Calculated properties

At the r²SCAN + SOC level, GdCuOSe (space group P4/nmm) shows an orbital moments (spins along c, Gd) of 0.019 μB and an orbital moments (spins along a, Gd) of 0.017 μB.
According to r²SCAN + SOC, Tl2MnGeBr6 (space group R-3) has an orbital moments (spins along [1 0.07 0.03], Mn) of 0.014 μB and an orbital moments (spins along [0.38 1 0.35], Mn) of 0.014 μB.
At the r²SCAN + SOC level, La$_2$CoSi (space group Amm2, No. 38) shows an orbital moments (spins along [0 0.91 1], Co) of 0.092 μB and an orbital moments (spins along [0 1 −0.16], Co) of 0.086 μB.
According to r²SCAN + SOC, FeIr$_8$ (space group I4/mmm, No. 139) has an orbital moments (spins along c, Fe) of 0.097 μB.
At the r²SCAN + SOC level, Ti$_2$Se$_3$ (space group R$\bar{3}$c, No. 167) shows an orbital moments (spins along a, Ti) of -0.020 μB.
According to r²SCAN + SOC, Cu3MnSe2S2 (space group Cmm2) has an orbital moments (spins along [1 0.19 0], Mn) of -0.014 μB, an orbital moments (spins along [1 0.19 0], Se) of 0.006 μB, an orbital moments (spins along [1 0.19 0], S) of -0.009 μB, an orbital moments (spins along [−0.20 1 0], Mn) of 0.027 μB, an orbital moments (spins along [−0.20 1 0], Se) of 0.009 μB and an orbital moments (spins along [−0.20 1 0], S) of -0.004 μB.
According to r²SCAN + SOC, Y$_2$MnAuC (space group P4/mmm, No. 123) has an orbital moments (spins along c, Mn) of 0.006 μB, an orbital moments (spins along a, Mn) of -0.009 μB and an orbital moments (spins along a, Au) of -0.019 μB.
According to r²SCAN + SOC, V3CrRh (space group C2/m) has an orbital moments (spins along [−0.21 0 1], Cr) of -0.003 μB and an orbital moments (spins along [0.62 0 1], Cr) of -0.009 μB.